Calculated properties

When cubic B6 Ca1 [Pm-3m, No. 221] is calculated with r2SCAN meta-GGA, the shear modulus is 92 GPa and the Young's modulus is 231 GPa. Measurements on B6 Ca1 (Pm-3m) find a Young's modulus of 451.11 GPa (293 K). We ran r²SCAN+rVV10 on rhombohedral K1 Na1 O6 Os1 Ru1 [R-3, No. 148] and found that its volume is 13 Å³ per atom. We ran r2SCAN meta-GGA on orthorhombic O8 Sr1 Ta3 [Amm2, No. 38] and found that its volume is 13 Å³ per atom. We ran r²SCAN+U on CuO [P42/m] (temperature: 300) (remark: without scattering by spins) and found that its lattice thermal conductivity in its best direction at 300 K by the Boltzmann equation in r2SCAN+U is 25.09 W/(m K), its mean lattice thermal conductivity with one isotope of each element at 300 K by the Boltzmann equation in r2SCAN+U is 25.14 W/(m K), its lattice thermal conductivity along a at 300 K by the Boltzmann equation in r2SCAN+U is 25.09 W/(m K), its lattice thermal conductivity along b at 300 K by the Boltzmann equation in r2SCAN+U is 25.09 W/(m K) and its lattice thermal conductivity along c at 300 K by the Boltzmann equation in r2SCAN+U is 23.44 W/(m K). Experiment gives CuO (C2/c) a thermal conductivity of 17.65 W/(m K) (300 K). We ran a fit to the RPA's screening (on r²SCAN's bands) on orthorhombic Hg1 O6 V2 [Cmce, No. 64] and found that its inverse range of the screening is 1.30 Å⁻¹. When L12 TiAl3 is calculated with DFT (PBEsol), the shear modulus is 75 GPa and the Young's modulus is 183 GPa. In the lab, TiAl3 (tI8, I4/mmm) shows a shear modulus of 93 GPa (polycrystal, average of single-crystal constants). In the lab, TiAl3 (I4/mmm) shows a Young's modulus of 215 GPa. When 3R-CuInO2 is calculated with DD-r²SCANH with spin-orbit coupling, the calculated band gap is 2.2 eV. We ran r2SCAN meta-GGA on the tetragonal Ga1 Se3 Y4(100) surface [I4/mmm, No. 139] and found that its work function is 3.1 eV.